First-principles data

## cubic Ba4Ge2Te3 (F-43m)
r²SCAN+rVV10 results
formation energy: -1.32 eV atom⁻¹

## Hg3Te2Se (Imm2)
r²SCAN+rVV10 results
formation energy: -0.18 eV atom⁻¹

## high-temperature Ti3Na2Cl8
r²SCAN+U results
formation energy: -1.94 eV atom⁻¹

## trigonal Ti3C (P-3m1)
DFT (PBEsol) results
formation energy: -0.48 eV atom⁻¹

## hexagonal CoScGe (P-62m)
DFT (r2SCAN) results
formation energy: -0.67 eV atom⁻¹

## cubic Bi4Si3S12 (I-43d)
r²SCAN+rVV10 results
formation energy: -0.46 eV atom⁻¹

## CsMgSiTe3 (Pbcn)
r²SCAN+rVV10 results
formation energy: -0.81 eV atom⁻¹

## orthorhombic ordered SrZr0.25Ti0.75O3 (Pmmm)
r²SCANh results
formation energy: -3.49 eV atom⁻¹

## tetragonal lithium nitride hydride (I41/a)
DFT (r2SCAN) results
formation energy: -0.46 eV atom⁻¹

## cubic vanadium monoxide (Fm-3m)
DFT (r2SCAN) results
formation energy: -2.20 eV atom⁻¹
experiment: formation enthalpy -432 kJ/mol (cubic)

## Sc6RuSn2 (P-62m)
DFT (r2SCAN) results
formation energy: -0.59 eV atom⁻¹

## triclinic Al9Mg7Sr2BaCsN16 (P1)
DFT (r2SCAN) results
formation energy: -1.24 eV atom⁻¹

## tetragonal InW9As2 (P4/mmm)
DFT (r2SCAN) results
formation energy: 0.04 eV atom⁻¹

## triclinic SnZnHgCuLi3SiS8 (P1)
DFT (r2SCAN) results
formation energy: -0.89 eV atom⁻¹

## cubic Pt3Ta (Pm-3m)
DFT (r2SCAN) results
formation energy: -0.57 eV atom⁻¹

## tetragonal V2Ba4O8Te (I-42d)
DFT (r2SCAN) results
formation energy: -2.92 eV atom⁻¹

## Sr16UTa6TcO24N8 (P2)
DFT (r2SCAN) results
formation energy: -2.68 eV atom⁻¹

## monoclinic ordered RuSe1.5S0.5 (P21)
hybrid DFT (HSE06) results
formation energy: -0.67 eV atom⁻¹

## hexagonal Ga2Ta3N2 (P-6m2)
DFT (r2SCAN) results
formation energy: -0.76 eV atom⁻¹

## NaLiSi10O21 (P-1)
r²SCAN+rVV10 results
formation energy: -2.94 eV atom⁻¹

## triclinic Bi16AgLu15O48 (P1)
r²SCANh results
formation energy: -2.40 eV atom⁻¹

## monoclinic ordered Mg0.25Cd0.5Zn0.25GeN2 (Pc)
HSE06+D3 results
formation energy: -0.30 eV atom⁻¹

## cubic CoLaGe (P213)
DFT (r2SCAN) results
formation energy: -0.53 eV atom⁻¹

## Ba10(O2)(PO4)6 (P-3)
DFT (r2SCAN) results
formation energy: -3.06 eV atom⁻¹